Computed values

When the reaction O-H* + CoCp2 → O-Co(C5H5)* + CpH (CoCp2 = bis(cyclopentadienyl)cobalt) on amorphous SiO2 film surface with an areal OH density of 4.1/nm² (lateral cell area: 1.45 nm²) is calculated with HSE06-D3(BJ)//r²SCAN+rVV10 with a ωB97M-V cluster correction (remark: r2SCAN+rVV10 missed its lab check on barriers; a spin crossing wasn't calculated; one patch of a glass that a learned potential made; other bonds change too; the slab has a lower form), the transition-state energy relative to the separated reactants is 0.36 eV.

We ran r²SCAN+rVV10 on the reaction SiH2(NEt2)2 → C8H21N2Si* + H* (by C-H scission; SiH2(NEt2)2 = bis(diethylamino)silane) at a full inhibitor layer of (dimethylamino)trimethylsilane (bound by SiMe3(NMe2) → SiC5H14N* + ½ H2; 1.9 per nm²) on Ru(0001) (clean surface) (lateral cell area: 1.57 nm²) (remark: not checked against measurements; an unconfirmed saddle; the inhibitors move aside, over an unknown barrier) and found that its transition-state energy relative to the separated reactants is 0.23 eV, its surface reaction barrier starting from the adsorbed state is 0.77 eV and its ETS(inhibited) − ETS(uninhibited), each at its best site is 3.90 eV.

When the reaction N-H* + Ru(EtCp)2 → N-Ru(EtCp)* + EtCpH (Ru(EtCp)2 = bis(ethylcyclopentadienyl)ruthenium) at a full inhibitor layer of HCOOH (bound by HCOOH + NH2* → CHO2* + NH3; 4.3 per nm²), less one molecule per cell, on amorphous Si3N4 with 4.3 NH2 and 4.3 NH per nm² (1.16 nm² cell) is calculated with ωB97M-V//r²SCAN+rVV10 (remark: not checked against measurements; an unconfirmed saddle; its edge-sharing tetrahedra may be unusually reactive; one patch of a glass that a learned potential made; the slab has a lower form), the transition-state energy relative to the separated reactants is 2.18 eV and the ETS(inhibited) − ETS(uninhibited), each at its best site is 0.19 eV.